hydroxylated In<sub>2</sub>O<sub>3</sub> (bixbyite) (111), 3.4 bridging OH/nm^2, reaction OH* + H2S → SH* + H2O (surface group's replacement), 1.78 nm² simulation cell | r²SCAN+rVV10 (remark: not checked against measurements; a barrierless path may exist; the product isn't quite the equation's; the saddle may be that of another motion) | activation barrier (from an intermediate): 0.15 eV | transition-state energy (relative to the separated reactants): -0.57 eV | reverse barrier (from an intermediate): 0.59 eV | overall barrier (largest rise from any state to a later one, desorption included): 0.57 eV
amorphous In-Ga oxide (In:Ga = 3:1), In atom (bonded to 6 O at 2.12 to 2.36 Å), defect-free, quenched sample 5 | HSE06 on r²SCAN geometries (remark: such values missed their lab check, which had only other elements; a learned potential made the glass) | quadrupole coupling C_Q of ¹¹⁵In: -163 MHz
t-HfO<sub>2</sub>:La (P42/nmc) with 6.25% La on the cation sublattice and 1.56% charge-compensating V_O on the O sublattice, in-plane cell vectors of the polar phase's (111) plane scaled by +2% biaxial strain, own orientation of lowest energy, one special quasi-random Hf<sub>30</sub>La<sub>2</sub>O<sub>63</sub> cell | HSE06 on r²SCAN+rVV10 geometries (remark: not checked against measurements; the tetragonal cell is distorted, and is tetragonal only on average) | highest filled level relative to the polar Pca21 film's (aligned at the anions): 0.09 eV | lowest empty level relative to the polar Pca21 film's (aligned at the anions): 0.82 eV
ordered Hf<sub>0.5</sub>Zr<sub>0.5</sub>O<sub>2</sub> (Pc, no. 7), carbon-hydrogen pair (C<sub>O</sub>–H<sub>i</sub>), O site, CN = 2 Hf + 1 Zr, ⟨d⟩ = 2.11 Å, M = 1 μB (q = 0) and 0 μB (q = -1), metastable geometry for q = -1 | HSE06 + one-dimensional multiphonon theory (remark: one charge is never the lowest (negative U); depends on where the coupling is taken; such values missed their lab check badly, and real capture can be far faster) | direct multiphonon capture cross-section at 300 K (electron capture at charge 0): 4.6e-22 cm² | direct multiphonon capture cross-section at 150 K (electron capture at charge 0): 7.2e-23 cm² | direct multiphonon capture cross-section at 450 K (electron capture at charge 0): 3.9e-21 cm² | direct multiphonon capture coefficient at 300 K (electron capture at charge 0): 4e-15 cm³/s | activation energy of the capture cross-section near 300 K (electron capture at charge 0): 0.11 eV
organosilicate glass (SiCOH) with one methyl group to three Si (modelled as Si30C10O55H30), reaction Si-CH3 + HBr → Si-Br + CH4 of one molecule with one Si-CH3 bond, mean over 3 typical bonds | PBE0-D3(BJ) on r²SCAN+rVV10 geometries (remark: the same calculation in r2SCAN+rVV10 missed its lab check on reaction energies; the glass is a bond-switching model) | reaction energy (from the free gas and the empty glass, with the by-product removed to the gas, negative if favourable): -0.92 eV
the reaction Sc(Me-amd)Cp2* → Sc(Me-amd)(Cp)* + (Cp)* on Al/Sc-terminated Al3Sc(111) precovered with 2.5 CH3CH(CH2)CH3 per nm², 2.03 nm² cell, Me-amd: N,N'-dimethylacetamidinate | harmonic transition-state theory on rev-vdW-DF2 (remark: this method missed its lab check on clean surfaces' barriers; the barrier may be far too high, as the path may not begin at the reactant's lowest pose; the barrier may be far too high, as the top wasn't joined to the reactant; no saddle, as the path falls straight to the products; may be too fast, as any rise to the separated fragments isn't counted) | log10 of the forward rate constant in s⁻¹ (200 °C): -2.0 | log10 of the forward rate constant in s⁻¹ (300 °C): 0.5 | log10 of the forward rate constant in s⁻¹ (400 °C): 2.3
product complex of the gas-phase silylation TaCp(CO)4 + SiH4 → Ta(SiH3)(CO)4 + CpH, singlet state | ωB97M-V//ωB97X-D3(BJ) (remark: not checked against measurements) | enthalpy at 298 K relative to the separated reactants: 100.6 kJ/mol
alpha-Al<sub>2</sub>O<sub>3</sub> (R-3c, no. 167), germanium-nitrogen pair (Ge<sub>Al</sub>–N<sub>O</sub>), charge +1, spin 1/2, about C1 symmetry, nucleus: Al with 5 O at 1.82 to 1.98 Å and 1 N at 2.05 Å, 2.05 Å from the atom with the most spin | DD-PBE0 on HSE06 geometries (remark: the isotropic part lacks core polarization) | isotropic ²⁷Al hyperfine coupling a: -4.62 MHz | axial ²⁷Al hyperfine coupling b (A∥ = a + 2b): 2.67 MHz